Computed values

C48H20Cl4 (space group #2) was studied in r²SCAN+rVV10 shifted to the HSE06 gap, where its refractive index at long wavelengths equals 2.20, its electronic permittivity equals 4.83, its refractive index at 589 nm equals 2.54, its birefringence at long wavelengths equals 0.746, its birefringence at 589 nm equals 1.151 and its Abbe number equals 2.4. Within r²SCAN+rVV10 shifted to the HSE06 gap, NaAgZn2Br6 (space group C2/c) is found to have a refractive index at long wavelengths of 1.88, an electronic permittivity of 3.54, a refractive index at 589 nm of 1.93, a birefringence at long wavelengths of 0.024, a birefringence at 589 nm of 0.029 and a Abbe number of 27.